formula  symmetry  system  functional  remark  result
Li₂Si  R3̄m  r2SCAN structure  LAK + Boltzmann transport with a constant relaxation time  the same calculation in r2SCAN missed its lab check on Hall coefficients for a constant mean free path; so anisotropic that a polycrystal's value can lie far from the mean  ordinary Hall effect (OHE) coefficient in a weak a-axis magnetic field at 295 K (negative for electrons) -3.26 ×10⁻¹⁰ m³/C; low-field ordinary Hall coefficient RH at 295 K for B ∥ c -0.662 ×10⁻¹⁰ m³/C; 295 K ordinary Hall coeff. (low field, avg. over directions, − for electrons, + for holes) -2.40 ×10⁻¹⁰ m³/C
HfI₃  P6₃/mcm  r2SCAN structure  r²SCAN + Boltzmann transport with a constant relaxation time  this method missed its lab check on Hall coefficients for a constant mean free path; without dispersion, so weakly bound layers or chains may lie too far apart; so anisotropic that a polycrystal's value can lie far from the mean  ordinary Hall effect (OHE) coefficient in a weak a-axis magnetic field at 295 K (negative for electrons) -1.72 ×10⁻¹⁰ m³/C; low-field ordinary Hall coefficient RH at 295 K for B ∥ c -175 ×10⁻¹⁰ m³/C; 295 K ordinary Hall coeff. (low field, avg. over directions, − for electrons, + for holes) -59.5 ×10⁻¹⁰ m³/C
MoP  P-6m2  -  r²SCAN + Boltzmann transport with electron-phonon scattering  this method missed its lab check on Hall coefficients for a constant mean free path  ordinary Hall effect (OHE) coefficient in a weak a-axis magnetic field at 295 K (negative for electrons) 1.04 ×10⁻¹⁰ m³/C; low-field ordinary Hall coefficient RH at 295 K for B ∥ c -3.86 ×10⁻¹⁰ m³/C; 295 K ordinary Hall coeff. (low field, avg. over directions, − for electrons, + for holes) -0.592 ×10⁻¹⁰ m³/C; Hall mobility μH limited by electron-phonon scattering (T = 295 K, from orientationally averaged quantities) 5.4 cm²/Vs
PSnSr  P4/nmm  r2SCAN structure  PBEsol + Boltzmann transport with a constant mean free path  the same calculation in r2SCAN missed its lab check; without dispersion, so weakly bound layers or chains may lie too far apart; so anisotropic that a polycrystal's value can lie far from the mean  ordinary Hall effect (OHE) coefficient in a weak a-axis magnetic field at 295 K (negative for electrons) -2.34 ×10⁻¹⁰ m³/C; low-field ordinary Hall coefficient RH at 295 K for B ∥ c -3.35 ×10⁻¹⁰ m³/C; 295 K ordinary Hall coeff. (low field, avg. over directions, − for electrons, + for holes) -2.68 ×10⁻¹⁰ m³/C